defect complex of C_O and H near the interface of amorphous HfO2 on amorphous InGaZn4O7 (6.2 Å into the amorphous InGaZn4O7 from interface 1) was studied in DFT-r2SCAN (remark: one site in one model; includes a wider rearrangement of the stack; an unsure charge correction; not checked against measurements), where its dissociation energy for release of a free H atom, defect charge q = +5 in both initial and final states equals 3.52 eV, its dissociation energy for release of a free H atom, defect charge q = +4 in both initial and final states equals 0.84 eV, its hydrogen binding energy (positive when bound, relative to the free atom) for EF at the top of the valence band of amorphous InGaZn4O7 equals 4.22 eV, its energy required to remove the H atom to a free atom, with the Fermi level at midgap of amorphous InGaZn4O7 equals 3.56 eV and its energy released on binding a free H atom, with the Fermi level at the conduction-band minimum of amorphous InGaZn4O7 equals 2.90 eV.
W on Hf's site next to a vacancy of O in monoclinic HfO2 [P21/c] (on the O site with 3 Hf neighbours at a mean 2.08 Å, net spin 1 μB at charge +3 and 2 μB at charge +2) was studied in DFT-r2SCAN (remark: the spin is unsure; the pair isn't bound at some charges; the host also self-traps holes; such energies were too low in their lab check), where its classical (Franck-Condon) emission energy for radiative hole capture at charge +2 equals 1.25 eV and its vertical hole photoionization energy of the defect in charge state +3 equals 3.17 eV.
Within HSE06 ΔSCF, an N atom (bonded to 3 Ga at 1.83 to 1.85 Å; 2.2 Å from the defect's centre; 1.3 Å into the GaN from the interface at the Ga face (0001) of GaN) at a Ga vacancy (charge -3; 3.4 Å into the GaN from the interface at the Ga face (0001) of GaN) in a stack of Al2O3 on (0001) GaN (remark: atoms' shifts narrowly missed their lab check; one small model of the interface; the glass has partly ordered; includes a wider rearrangement of the stack) is found to have a defect-induced shift in the N 1s binding energy of the same atom of -2.33 eV.
Within harmonic transition-state theory on optB88-vdW//rev-vdW-DF2, *N2O → *NO + *N over Pt(111) (remark: the same calculation in rev-vdW-DF2 missed its lab check on barriers; an earlier saddle may be higher) is found to have a base-10 logarithm of the forward reaction rate constant in s⁻¹ at 200 °C of 8.3, a base-10 logarithm of the forward reaction rate constant in s⁻¹ at 300 °C of 8.8, a base-10 logarithm of the forward reaction rate constant in s⁻¹ at 400 °C of 9.2, a log10 of the reverse rate constant in s⁻¹ at 300 °C, per site at unit coverages of 2.3 and a log₁₀ of the surface reaction probability per collision from the gas phase at 300 °C of -4.4.
Al on Ge's site next to Si on Ge's site in rutile GeO2 [P42/mnm] (in its lowest form at each charge) was studied in HSEsol (remark: not checked against measurements), where its relaxation volume of the defect with charge -1, electron chemical potential at the VBM equals -4.5 Å^3, its relaxation volume ΔV_rel of the -1 charge state, Fermi energy at the conduction band edge equals -12.8 Å^3, its strain derivative of the defect formation energy, dE_f/dε, for biaxial tension in the (001) plane, q = -1, EF at the VBM equals 67 meV/% and its strain derivative of the defect formation energy under uniaxial tension along [100], charge state -1, Fermi level at the VBM equals 17 meV/%.
Within r²SCAN+rVV10 on rev-vdW-DF2 geometries, an ordered monolayer of the carboxylic acid C13H26O2 (R-COOH → RCOO* + ½ H2, R = dodecyl) on bare Ru(10-10) (4.36 molecules per nm², 1 per cell) (remark: not checked against measurements) is found to have a monolayer formation energy per molecule from the uncoated substrate and the vapor (negative values favorable) of -2.94 eV and a WF of the uncoated surface of 4.83 eV.
Within PW6B95-D3(BJ)//ωB97X-D3(BJ), an intermediate of the gas-phase ligand exchange Co(Me-amd)2 + SiH2Cl2 → Co(Me-amd)Cl + SiH2ClN(C(CH3)(NCH3))(CH3) (quartet, with both the old and the new bonds; Me-amd: N,N'-dimethylacetamidinate) (remark: not checked against measurements) is found to have a ΔH(298 K) relative to separated reactants of -49.2 kJ/mol.
O on N's site next to Sc on Al's site in wurtzite AlN [P63mc] (charge 0, spin 1/2, about C1 symmetry, nucleus: N with 4 Al at 1.87 to 1.90 Å, 3.6 Å from the atom with the most spin) was studied in DFT-HSE06, where its a_iso(¹⁴N) equals 26.2 MHz, its axial part b of the ¹⁴N hyperfine interaction (A∥ = a_iso + 2b) equals 1.65 MHz, its ¹⁴N nuclear quadrupole coupling constant equals -0.24 MHz, its quadrupole asymmetry parameter equals 0.84, its integrated spin magnetization in the atom's Voronoi volume equals 0.051 electrons and its s-orbital spin population in the atom's PAW sphere equals 0.008 electrons.
A substitutional vanadium impurity in diamond-cubic germanium [Fd-3m] (at the measured lattice, charge -1, spin 1, about Td symmetry, nucleus: Ge with 4 Ge at 2.44 to 2.45 Å, 4.02 Å from the atom with the most spin, mean of 12 alike) was studied in PBEsol on HSE06 geometries, where its integrated spin magnetization in the atom's Voronoi volume equals 0.003 electrons.
The band of the C-C stretch of CH2 bonded to C and Si (mixed with the rock of CH3 bonded to C; the higher in wavenumber of 2 such; one mode per cell) at the reacting site after the step O-H* + Si(nPr)Cl3 → O-Si(nPr)Cl2* + HCl on hydroxylated α-Al2O3(0001) surface with 15.3 bridging OH groups per nm² (1.4 nm² cell) was studied in DFT-PBEsol (remark: the product may have lower forms), where its mean bond length ⟨r⟩ of the stretching bonds equals 1.528 Å.
Within PBE0-D3(BJ)//ωB97X-D3(BJ), the gas-phase oxygen atom transfer reaction CuI + N2O → CuOI + N2 (remark: the same calculation in ωB97M-V missed its lab check on activation energies; a far lower saddle may exist) is found to have an enthalpy change from the isolated reactants to the transition state of step 1 of 2 on the S = 1 surface at 298 K of 166.9 kJ/mol.
Within DFT-PBEsol, nickel monogermanide [Pnma] (MnP-type structure, axes b < a < c, in tension along [100], other stresses relaxed) is found to have a true stress in tension at 15% strain of 9.22 GPa, a true stress in tension at 17.5% strain of 10.6 GPa, a true stress in tension at 20% strain of 11.9 GPa, a true stress in tension at 22.5% strain of 12.7 GPa, a true stress in tension at 25% strain of 13.0 GPa and a true stress in tension at 26.2% strain of 12.7 GPa.
O(ads) on RuAl(100) (Al termination, CO precoverage 11.2 nm⁻²) (1.07 nm² cell) was studied in rev-vdW-DF2 (remark: this method missed its lab check on clean surfaces; the layer rearranges into a higher form than its reference, and a lower one may exist), where its E_form using H2O gas and H2 gas as references equals 0.03 eV and its weakening of adsorption relative to the clean surface (positive if weaker) equals 1.14 eV.
Within RPBE, substitutional Ag on the Cu sublattice at the Al-terminated θ-CuAl2(001)/TiN(001) coincidence interface (one solute atom per 0.72 nm², matched at 1:4 surface cells, rotated by 0°, TiN strained by 0.3% and 0.3%) (remark: not checked against measurements; an idealized interface, with no sites tried inside the TiN) is found to have a segregation energy at the most stable site, relative to a substitutional site in bulk CuAl2 (negative = favorable segregation) of -0.20 eV.
An ordered monolayer of the amine C10H6F17N (R-NH2 → RNH2*, R = 1H,1H,2H,2H-perfluorodecyl) on adsorbate-free β-phase Ga2O3(010) (2.91 molecules per nm², 2 per cell) was studied in optB88-vdW on rev-vdW-DF2 geometries (remark: not checked against measurements; the uncoated surface has a lower, rebuilt form), where its monolayer formation energy per molecule from the uncoated substrate and the vapor (negative values favorable) equals -2.89 eV.
An Al atom (bonded to 5 O at 1.80 to 1.98 Å; 2.0 Å from the defect's centre; at the interface) at an O vacancy (charge +2; 0.1 Å into the amorphous Al2O3 from the interface) in a stack of amorphous Al2O3 on an amorphous InGaZn4O7 substrate was studied in r²SCAN ΔSCF on HSE06 geometries (remark: atoms' shifts narrowly missed their lab check; one small model of the interface; includes a wider rearrangement of the stack; the frozen core made Al's shifts 12% off in test molecules), where its defect-induced shift in the Al 2p binding energy of the same atom equals 0.86 eV.
defect complex of Sn_In and F near the interface of amorphous HfO2 on amorphous In2O3 (6.6 Å into the amorphous In2O3 from interface 1) was studied in DFT-HSE06 (remark: one site in one model; the passivant doesn't stay bonded at the defect), where its total spin moment in charge state +1 equals 1 μ_B and its Hirshfeld spin population of the most spin-polarized atom, O, charge state +1 equals 0.51 μ_B.
Chromium diffusion by exchange with a vacancy in nickel monoaluminide [Pm-3m] (on Ni's site, paired with a vacancy of Ni) was studied in PBEsol on r²SCAN geometries (remark: not checked against measurements; an upper bound; activation energies built on it missed their lab check), where its Em (3D) equals 2.73 eV and its energy of the highest solute–vacancy exchange transition state above the lowest-energy solute–vacancy pair equals 2.35 eV.
An O atom (bonded to 3 Ga; to 2 Ga and 1 Zn without the defect; 1.87 Å from the defect) at an O vacancy (charge +2; the missing O was bonded to 2 Ga and 1 Zn; nearest metals Ga at 2.0 Å, Ga at 2.3 Å, Zn at 2.5 Å, Ga at 3.1 Å and Ga at 3.4 Å) in amorphous Ga-Zn-O with Ga:Zn = 2:1 was studied in LAK on r²SCAN geometries (remark: such values missed their lab check; a learned potential made the glass; includes a lasting rearrangement of the glass), where its ¹⁷O C_Q equals 5.52 MHz.
A Ga atom (with a share of the trapped electrons; neighbours O at 1.90, 1.91 and 1.97 Å; nearest metal Zn at 2.46 Å; 2.39 Å from the defect) at interstitial H (charge -1; as a hydroxyl; nearest metals Ga at 2.4 Å, Ga at 2.5 Å, Zn at 2.8 Å, Ga at 2.9 Å and Ga at 3.0 Å) in amorphous Ga-Zn-O with Ga:Zn = 5:1 was studied in HSE06 ΔSCF on r²SCAN geometries (remark: not checked against measurements; a learned potential made the glass; metals trap two of the electrons; includes a lasting rearrangement of the glass; without the cell's charged background, about 0.2 eV higher per unit of positive charge), where its Ga 2p core-level binding energy shift relative to the Ga average in the defect-free film equals -0.82 eV.
Within B2GP-PLYP-D3(BJ)//ωB97X-D3(BJ), the gas-phase dissociative ionization of NbF5(py) forming the NbF5⁺ ion and neutral pyridine plus 2 e⁻ (py: pyridine) (remark: not checked against measurements) is found to have a thermodynamic threshold energy at 0 K of 14.62 eV.
fcc Ir Σ9 (114)[1-10] symmetrical tilt grain boundary with Cu impurity (one solute atom per 1.25 nm²) was studied in DFT-r2SCAN (remark: only its sign was checked against measurements; the parted cell's thin grains changed as it relaxed), where its ΔW_sep per solute atom (Rice-Wang), solute at the most stable site of either fracture surface, negative for embrittlement equals -0.43 eV and its change in work of separation per area, solute in the most favourable surface site on either side of the fracture equals -0.05 J/m^2.
interstitial H in amorphous In-Ga-Zn oxide (In:Ga:Zn = 4:1:1) (174-atom sample no. 7) was studied in DD-PBE0 + transition-state theory with r²SCAN prefactors (remark: a learned potential made the glass; the activation energy is too high, to judge by measurements; corrected for the glass's own relaxation), where its Ea of defect diffusion in charge state +1, 100–400 °C equals 0.90 eV and its log₁₀(D₀ / cm² s⁻¹) for charge state +1, 100–400 °C equals -1.9.
Within r²SCAN+rVV10, the etch step (*O)SiF3 + Cl(g) → *O• + SiClF3(g) (Cl• breaking the last Si-O back bond, from the Si side; once the site has reacted with 2 HF) on amorphous SiO2 with 4.1 F per nm² (at a site where one Si atom starts bonded to F at 1.56, F at 1.57, F at 1.57, O at 1.60 Å, 1.45 nm² cell) (remark: this method missed its lab check on barriers; one patch of a glass that a learned potential made; one site of one small amorphous model; semilocal DFT tends to lower or remove radicals' barriers; the surface is metastable, as it has a lower form) is found to have a reaction barrier with respect to the adsorbed reactant of 1.40 eV, a backward barrier from the adsorbed product state of 0.21 eV and a maximum energy climb along the path through desorption, from any state to a later one of 1.75 eV.